According to PBEsol, MgPbPAs (space group I2_12_12_1) has a shear modulus (Hill average) of 19.66 GPa, a Young's modulus (Hill average) of 51.97 GPa, a Poisson's ratio (Hill average) of 0.321, a longitudinal speed of sound in a polycrystal of 3.833 km/s, a transverse speed of sound in a polycrystal of 1.966 km/s and an elastic Debye temperature of 217.1 K.

At the EAM (force field) level, TaMo2 (space group Cmcm) shows a shear modulus (Hill average) of 102.1 GPa, a Young's modulus (Hill average) of 268.2 GPa, a Poisson's ratio (Hill average) of 0.314, a longitudinal speed of sound in a polycrystal of 5.449 km/s, a transverse speed of sound in a polycrystal of 2.839 km/s and an elastic Debye temperature of 373.1 K.

At the PBEsol level, CsRbCa2Sb2 (space group P4mm) shows a shear modulus (Hill average) of 9.32 GPa, a Young's modulus (Hill average) of 23.99 GPa, an elastic constant C11 of 38.04 GPa, an elastic constant C12 of 5.60 GPa and an elastic constant C13 of 13.15 GPa.

According to SevenNet-l3i5+D3(BJ) (machine-learned potential), SrZnC2O6 (space group R-3) has a shear modulus (Hill average) of 29.62 GPa, a Young's modulus (Hill average) of 79.80 GPa, an elastic constant C11 of 164.1 GPa, an elastic constant C12 of 84.91 GPa, an elastic constant C13 of 60.33 GPa and an elastic constant C33 of 92.44 GPa.

At the MACE-MPA-0+D3(BJ) (machine-learned potential) level, CsFeF6 (space group R-3m) (remark: doubtful: it relaxed to a cell whose proportions differ from the given one's by over 8%) shows a shear modulus (Hill average) of 12.24 GPa, a Young's modulus (Hill average) of 30.98 GPa, an elastic constant C11 of 44.47 GPa, an elastic constant C12 of 24.28 GPa, an elastic constant C13 of 8.99 GPa and an elastic constant C33 of 32.36 GPa.

According to PBEsol, RbLiZrF6 (space group P312) has a shear modulus (Hill average) of 11.11 GPa, a Young's modulus (Hill average) of 28.95 GPa, an elastic constant C11 of 45.35 GPa, an elastic constant C12 of 20.52 GPa and an elastic constant C13 of 14.93 GPa.

According to PET-OMAD-S (machine-learned potential), Ti2SiGe (space group Pmmm) has a shear modulus (Hill average) of 37.60 GPa, a Young's modulus (Hill average) of 102.7 GPa, a Poisson's ratio (Hill average) of 0.366, a longitudinal speed of sound in a polycrystal of 5.684 km/s, a transverse speed of sound in a polycrystal of 2.614 km/s and an elastic Debye temperature of 357.0 K.

According to PET-OMat-S (machine-learned potential), TiRu2PtAl2 (space group Cmmm) has a shear modulus (Hill average) of 104.8 GPa, a Young's modulus (Hill average) of 268.3 GPa, a Poisson's ratio (Hill average) of 0.280, a longitudinal speed of sound in a polycrystal of 5.933 km/s, a transverse speed of sound in a polycrystal of 3.282 km/s and an elastic Debye temperature of 449.6 K.

At the r2SCAN level, BaCaMo2O8 (space group I-4) shows a shear modulus (Hill average) of 29.69 GPa, a Young's modulus (Hill average) of 78.24 GPa, a highest zone-centre vibration of the computed cell of 901.2 cm⁻¹, an energy of mixing from CaMoO4 and BaMoO4 in the I41/a structure of 33.56 meV/atom, a Poisson's ratio (Hill average) of 0.317 and a longitudinal speed of sound in a polycrystal of 4.903 km/s.

According to PBEsol, PbGeO4 (space group Pnc2) has a shear modulus (Hill average) of 19.48 GPa, a Young's modulus (Hill average) of 55.98 GPa, a Poisson's ratio (Hill average) of 0.437, a longitudinal speed of sound in a polycrystal of 4.583 km/s and a transverse speed of sound in a polycrystal of 1.531 km/s.

According to PET-OMat-S (machine-learned potential), WMoIrRh (space group Pmmm) has a shear modulus (Hill average) of 155.6 GPa, a Young's modulus (Hill average) of 397.5 GPa, a Poisson's ratio (Hill average) of 0.277, a longitudinal speed of sound in a polycrystal of 5.624 km/s, a transverse speed of sound in a polycrystal of 3.122 km/s and an elastic Debye temperature of 420.3 K.

At the PET-OMat-S (machine-learned potential) level, LiAg2NbSe2S2 (space group P2) shows a shear modulus (Hill average) of 11.13 GPa, a Young's modulus (Hill average) of 27.74 GPa, a highest zone-centre vibration of the computed cell of 416.8 cm⁻¹, an energy of mixing from LiAg2NbSe4 and LiAg2NbS4 in the P-42m structure of -1.806 meV/atom, a Poisson's ratio (Hill average) of 0.247 and a longitudinal speed of sound in a polycrystal of 2.934 km/s.